Calculated properties

Compound  Case  Theory  Remark  Smallest bond length between Si of the adsorbate and Rh of the surface [angstrom]  Shortest adsorbate-surface Si-Si bond length [angstrom]  d(C–H) in the adsorbate [angstrom]  d(C–Si) in the adsorbate [angstrom]
SiCH3 adsorbate on RhSi(011) in the MnP structure type (axis setting b < a < c), Si-terminated and precovered with 13.9 F atoms per nm²  1.58 nm² cell  rev-vdW-DF2  the surface itself rearranges; the layer rearranges into a lower form than its reference; an adsorbed state may be short-lived; the search may have missed a lower arrangement of the layer; may include a further rebuilding of the surface; the layer is metastable  2.32  2.58  1.10  1.87